DFT results

Calculations on the (11-20) facet of MgLa2VO6 (R-3) (11.1 Å thick) with HSE06 yield a mean distance to the nearest neighbour of 1.985 Å, a distance between the film's outermost nuclei of 10.37 Å and a shortest distance between two atoms of 1.720 Å.
With r2SCAN+SOC, we obtain for Ti3SnC (P4/mbm) a density of states within about 0.2 eV of the Fermi level of 0.888 states/eV per atom.
With MS-PBEl, we obtain for Si(Ge) (5-fold site) in LaCuNiGe2 (Cmme) (1 of 12 replaced) (remark: doubtful: it includes the strain energy of another functional's geometry) a substitution energy of 0.2 eV.
With r²SCAN, we obtain for V(P)⁰ (site 1 of 3) in Sr2CuNi3P4 (P-4m2) (30-atom supercell, elemental reference states) a formation energy of 1.2 eV.
Calculations on Pb(Ga) in Mo3GaSe3 (P6_3/m) (1 of 4 replaced) with HSE06 (remark: doubtful: it includes the strain energy of another functional's geometry) yield a substitution energy of 0.3 eV.
With PBEsol, we obtain for the (10-11) facet of Ir3Zn2 (R-3m) (7.1 Å thick) a mean distance to the nearest neighbour of 2.547 Å, a distance between the film's outermost nuclei of 6.300 Å and a shortest distance between two atoms of 2.530 Å.
Calculations on the (10-10) facet of Pd3In (P6_3/mmc) (9.8 Å thick) with r2SCAN+SOC (remark: doubtful) yield a density of states within about 0.2 eV of the Fermi level of 0.592 states/eV per atom.
With PET-OMat-S (machine-learned potential), we obtain for Cd(Pd) in CaPd4Sn2 (I4/mcm) (1 of 16 replaced) a substitution energy of 0.7 eV.
Calculations on the (0 1 0) facet of LuBiO4 (C2/c) (5.5 Å thick) with r2SCAN+D4 yield an electron affinity of 5.8 eV.
Calculations on a neutral Ce-on-Co antisite in CeCoSi (P4/nmm) (24-atom cell, from the pure elements) with PET-OMat-S (machine-learned potential) yield a formation energy of 2.9 eV.
With PBEsol, we obtain for Hg substituting for Zn in MgCdZn2S4 (I-42m) (1 in 8) a substitution energy of 1.3 eV.
With HSE06, we obtain for BaLaZnNbO6 (P1) a calculated widest gap near the Fermi level of 4.937 eV and a calculated gap between filled and empty levels of 4.937 eV.
Calculations on La10ZnAgPb6 (P-31m) with vdW-DF3-opt1 yield a formation energy of -0.6 eV per atom.
Calculations on a neutral As vacancy (site 5 of 5) in In8P3As5 (R3m) (48-atom cell, from the pure elements) with PBEsol (remark: doubtful) yield a formation energy of 2.2 eV.
Calculations on CsRbCa2Bi2 (P4mm) with HSE06 yield a bulk modulus of 17 GPa.
Calculations on the (1 1 0) facet of CaAg2TeSe4 (Imma) (11.3 Å thick) with r2SCAN+rVV10 yield an ionization energy of 4.9 eV.
Calculations on CaAg2Zn2 (I4/mmm) with PBEsol yield a density of states within about 0.4 eV of the Fermi level of 0.433 states/eV per atom.
With rVV10, we obtain for YRu4P12 (Im-3) a density of states within about 0.4 eV of the Fermi level of 0.203 states/eV per atom.
Calculations on Sr3CaN2H2 (R-3m) with PBEsol yield a volume of 18 Å³ per atom.
Calculations on Ti3Cu4Si2 (P-62m) with PBEsol yield a density of states within about 0.4 eV of the Fermi level of 0.510 states/eV per atom.
Calculations on Sc3As2S (C2/m) with PET-MAD-S 1.6 (machine-learned potential) yield a volume of 20 Å³ per atom.
With MACE-MPA-0 (machine-learned potential), we obtain for ZrFeNiSi2 (I-4m2) an elastic constant C44 of 104.0 GPa, a Poisson's ratio (Hill average) of 0.275, a longitudinal speed of sound in a polycrystal of 6.710 km/s, a transverse speed of sound in a polycrystal of 3.740 km/s and an elastic Debye temperature of 516.6 K.
With HSE06, we obtain for Ni substituting for Sn in chalcopyrite CdSnAs2 (I-42d) (1 in 8) a calculated gap between filled and empty levels of 0.000 eV.
Calculations on Al(Y)⁰ in YRhAl5 (P4/mmm) (56-atom supercell, elemental reference states) with mBEEF (remark: doubtful: it includes the strain energy of another functional's geometry) yield a formation energy of 3.1 eV.